Ba$_{2}$MnZn$_{2}$As$_{2}$O$_{2}$ in I4/mmm
functional: DFT-r2SCAN
volume scaling exponent of the magnetic moment: 0.15
bulk modulus (K): 63.2 GPa

Na2NiF5 in C2/c
functional: r²SCAN+U
E$_{form}$: -2.50 eV/atom

silicon monoselenide in Cmc2$_{1}$
functional: r²SCAN+rVV10
Si–Se nearest-neighbor distance: 2.30 Å

Cr$_{5}$Rh$_{6}$Pt in Immm
functional: DFT-r2SCAN
shear modulus: 118 GPa
Young's modulus: 295 GPa
Poisson's ratio ν: 0.26
ρ$_{calc}$: 10.8 g/cm^3
bulk modulus (K): 201 GPa
universal elastic anisotropy (A$_{U}$): 0.72

perovskite SrIrO3 in Pnma
functional: DFT-HSE06
computed smallest valence-to-conduction band separation at the same k-point: 0.61 eV

MgTi$_{4}$S$_{8}$ in R$\bar{3}$m
functional: DFT-r2SCAN
EFG tensor eigenvalue V$_{zz}$ for Mg: -0.23 ×10²¹ V/m²
asymmetry parameter of the electric field gradient at Mg: 0.00
Mg quadrupolar coupling constant C$_{Q}$ (absolute value): 1.13 MHz
highest nuclear quadrupole resonance frequency of magnesium: 0.339 MHz

MgMn2Sb4O12 in P1
functional: r²SCAN+U
electron effective mass at 2° from [11$\bar{1}$]: 0.70 m_0
electron effective mass at 9° from [011]: 0.94 m_0
electron effective mass at 18° from [1$\bar{1}$0]: 2.3 m_0

BaAgIn$_{2}$Pb in I4mm
functional: DFT-r2SCAN
Ba 5d PDOS at E$_{F}$ (states/eV/Ba atom): 0.25
Ag 4d PDOS at E$_{F}$ (states/eV/Ag atom): 0.038
In 5s PDOS at E$_{F}$ (states/eV/In atom): 0.070
In 5p PDOS at E$_{F}$ (states/eV/In atom): 0.23
Pb 6s PDOS at E$_{F}$ (states/eV/Pb atom): 0.008
Pb 6p PDOS at E$_{F}$ (states/eV/Pb atom): 0.31